First-principles data

reaction Ni(dmap)2* → Ni(CH3N(CH3)CHCH(CH3)O)(dmap)* + H* on Ni/Si-terminated NiSi(111) precovered with 2.6 N(CH3)2 per nm², 1.54 nm² cell, dmap: 1-dimethylamino-2-propoxide
functional: optB88-vdW//rev-vdW-DF2
remark: the same calculation in rev-vdW-DF2 missed its lab check on clean surfaces' barriers; the layer rearranges into a higher form than its reference, and a lower one may exist
forward activation barrier from the adsorbed reactant: 2.13 eV